formula  case  theory  remark  result
loss of Br⁻ from gaseous WBr₂⁻ to give WBr  -  ωB97M-V//ωB97X-D3(BJ)  not checked against measurements; a ground state's spin is unsure  dissociation energy D_0 2.62 eV
hydrogen interstitial (H_i) in a-In-Ga-Zn-O with In:Ga:Zn = 1:1:2  162-atom supercell, sample 1  HSE06 + transition-state theory with r²SCAN prefactors  a learned potential made the glass; the activation energy is too high, to judge by measurements  base-10 logarithm of the defect diffusivity in cm²/s at 100 °C in the +1 charge state -17.9; base-10 logarithm of the defect diffusivity in cm²/s at 200 °C in the +1 charge state -14.4; base-10 logarithm of the defect diffusivity in cm²/s at 300 °C in the +1 charge state -12.1; base-10 logarithm of the defect diffusivity in cm²/s at 400 °C in the +1 charge state -10.6
gas-phase reaction B(SiMe3)3 → B(SiMe3)2 + SiMe3  -  a collision-limit estimate on ωB97M(2)//PBE0-D3(BJ)  not checked against measurements  upper-limit estimate of log10(k∞ / s⁻¹) at T = 200 °C -17.7; upper-limit estimate of log10(k∞ / s⁻¹) at T = 300 °C -10.9; upper-limit estimate of log10(k∞ / s⁻¹) at T = 400 °C -6.2
Al at the Cu(001)/TiN(001) coincidence interface  interfacial solute density of one atom per 0.83 nm², 13:9 surface cells in coincidence at 33.7°, TiN side strained by 1.5% and 1.5%  r²SCAN  not checked against measurements; an idealized interface, with no sites tried inside the TiN  fracture-surface segregation energy of a solute in Cu, from a bulk substitutional site to the Cu fracture surface, negative if bound -0.09 eV
gas-phase reaction B(SH)3 → B(SH)2 + SH  -  a collision-limit estimate on r²SCAN-D4//PBE0-D3(BJ)  not checked against measurements  upper-limit estimate of log10(k∞ / s⁻¹) at T = 200 °C -25.9; upper-limit estimate of log10(k∞ / s⁻¹) at T = 300 °C -18.2; upper-limit estimate of log10(k∞ / s⁻¹) at T = 400 °C -12.9
the transition state of the gas-phase protolysis TiI4 + HCl → TiClI3 + HI  singlet path  ωB97X-D3(BJ)  -  length of the breaking Ti–I bond 2.84 Å; MBO of the breaking Ti–I bond 0.65; length of the breaking H–Cl bond 1.63 Å; MBO of the breaking H–Cl bond 0.35; r_Ti–Cl (forming bond) 2.40 Å; Mayer bond order of the incipient Ti···Cl bond 0.76
clean Co(0001) surface  surface Co atom (bonded to 9 Co, and to C of the adsorbate; level with the adsorbate-free surface's top heavy atom; one of 3 alike) beside reacted SiMe3Cl (split into C2H6Si (on Co), CH3 (on Co) and Cl (on Co)), adsorbed at a surface density of 1.19 × 10¹⁴ per cm²  r²SCAN ΔSCF on r²SCAN+rVV10 geometries  its lab check passed, but had no case like this; other products may be lower; about the mean of a spin-split line  ΔEB(Co 2p3/2) relative to the substrate line -0.05 eV; Co 2p3/2 CLS in the initial-state approximation, relative to the substrate peak -0.09 eV; ΔBE_final(Co 2p3/2) vs. substrate peak 0.04 eV
single gas-phase pair of neutral Mg and Ir atoms  zero of energy at infinitely separated atoms, lowest electronic state obtained  scalar-relativistic ωB97M-V  not checked against measurements  E_int at R = 0.6 Å 744.3 eV; E_int at R = 0.7 Å 438.8 eV; E_int at R = 0.8 Å 270.7 eV
gas-phase dissociative electron attachment e⁻ + NbF4(NHMe) → NbF4 + NHMe⁻  -  B2GP-PLYP-D3(BJ)//ωB97X-D3(BJ)  not checked against measurements  thermodynamic energy threshold E_thr at 0 K 3.06 eV
aqueous-phase Si–H hydrolysis of SiH₃-H by H2O  in neat water with 3 additional explicit waters, direct route without adduct formation  r²SCAN-D4/SMD//B3LYP-D4  this method missed its lab check  activation free energy at 25 °C (largest rise from the reactants or any earlier minimum) 110.5 kJ mol⁻¹; lg(k/s⁻¹) per bond from Eyring theory in pure H2O at 25 °C -6.6
the reaction Ir(chd)* + O* → Ir(cyclo[CH2CHCHCHCHCH])* + OH* on Ir(211)  chd: 1,3-cyclohexadiene  optB88-vdW//rev-vdW-DF2  this method puts whole depositions too far uphill  ΔE of reaction with adsorbates at infinite separation -0.24 eV
rutile-phase TiO₂ containing 1 Al and 1 Ta in place of Ti atoms per 8 formula units  (001) epilayer, 0% biaxial strain, most stable atomic arrangement identified, sp. gr. Cm  LDA  not checked against measurements  calculated band-gap energy 1.94 eV